{"formula": "amorphous SiO2 with 4.1 OH per nm²", "case": "reaction O-H* + RuCpEt(CO)2 → O-RuEt(CO)2* + CpH (RuCpEt(CO)2 = dicarbonyl(cyclopentadienyl)(ethyl)ruthenium) at a full inhibitor layer of (dimethylamino)trimethylsilane (bound by SiMe3(NMe2) + H* → SiC3H9* + C2H7N; 2.8 per nm²), 1.45 nm² cell", "xc": "r2SCAN+rVV10", "remark": "an unconfirmed saddle; one patch of a glass that a learned potential made; the slab has a lower form", "length of the reacting H–C bond in the transition-state structure [Å]": 1.09, "length of the reacting Ru–O bond in the transition-state structure [Å]": 2.38, "length of the reacting O–H bond in the transition-state structure [Å]": 2.31, "rTS(Ru–C), shortest of 5 reacting contacts [Å]": 2.49, "longest of the 5 reacting Ru–C distances at the transition state [Å]": 3.13}